non-crystalline SiO2 of normal mass density from a bond-switching simulation, one CH4 molecule, at one cell's lowest site, centred 3.07 Å from the nearest atom of the undisturbed glass, closest contact H to O 2.56 Å by r²SCAN+rVV10 (remark: not checked against measurements; the glass is a bond-switching model) -> incorporation energy relative to the isolated gas species (negative if bound) -0.31 eV, ZPE term in the dissolution energy 0.06 eV
single Bi atom inserted into an amorphous SiCN:H network with 39 at.% H, charge 0, mean over cells' lowest sites by HSE06 on r²SCAN geometries (remark: not checked against measurements; the glass is a bond-switching model; the glass settled further in some cells) -> solution energy relative to an isolated Bi atom -0.50 eV